First-principles data

Compound & Symmetry & Theory & Result \\
\hline
LaNi3Tc4O12 & Im-3 & r2SCAN meta-GGA & density 6.89 g/cm³; energy above competing phases 66 meV/atom; cohesive energy 5.57 eV/atom; states at Fermi level 0.62 per eV per atom \\
mercury indium antimonide HgInSb₂ & R3̄m & r2SCAN+rVV10 & energy of formation 0.1 eV per atom \\